| Crystal | Space group | Theory | Remark | Result |
|---|---|---|---|---|
| CeAs | Fm-3m | r²SCAN+rVV10 | - | L* value 67; CIE 1976 a* coordinate 1; CIELAB b* 0.00; C*ab 1 |
| ZnIn2CrCl6 | Cm | DFT-HSE06 | - | theoretical VBM–CBM gap 3.28 eV |
| SnGe3 | P-4m2 | DFT-r2SCAN | metallic, and in good metals electrons carry most of the heat | K/μ 1.42; compressional wave velocity 4.67 km/s; transverse acoustic velocity 2.81 km/s; average sound velocity 3.11 km/s; Debye temperature (ΘD) 313 K; κph,min 0.66 W/(m·K) |
| C14H13BrN2OS | P-1, #2 | r²SCAN+rVV10 | - | Bader partial charge averaged over C sites 0.17 e; Bader partial charge averaged over H sites 0.12 e; Bader partial charge averaged over O sites -1.23 e; Bader partial charge averaged over N sites -1.31 e; Bader partial charge averaged over S sites -0.03 e; Bader partial charge averaged over Br sites -0.07 e |
| NiYZn2 | Cmcm, #63 | DFT-r2SCAN | - | modulus of rigidity 31.4 GPa; tensile modulus 84.5 GPa; Poisson ratio 0.35; density ρ 6.63 g/cc; hydrostatic bulk modulus 90.6 GPa; elastic anisotropy index Aᵁ 0.34 |
| AsBr2Li5S4 | Amm2, #38 | r²SCAN shifted to the HSE06 gap | - | static refractive index n(0) 2.02; electronic dielectric constant 4.06; optical constant n at 589 nm 2.09; optical anisotropy Δn in the long-wavelength limit 0.051; birefringence value (Δn) at λ = 589 nm 0.065; Abbe coefficient 19 |
| BiMn2O6 | P-31m, #162 | r²SCAN+U | - | Mn-site Vzz -0.068 ×10²¹ V/m²; ηQ(Mn) 0.00; magnitude of e²qQ/h at the Mn site 0.541 MHz; highest zero-field quadrupole resonance frequency of the Mn nuclei 0.162 MHz |
| Sr3GeSe4 | Pmm2 | r²SCAN+rVV10 | - | 11 component of the elastic stiffness tensor in Voigt notation 84.1 GPa; 12 component of the elastic stiffness tensor in Voigt notation 15.6 GPa; 13 component of the elastic stiffness tensor in Voigt notation 40.1 GPa; 22 component of the elastic stiffness tensor in Voigt notation 108 GPa; 23 component of the elastic stiffness tensor in Voigt notation 14.0 GPa; 33 component of the elastic stiffness tensor in Voigt notation 78.8 GPa |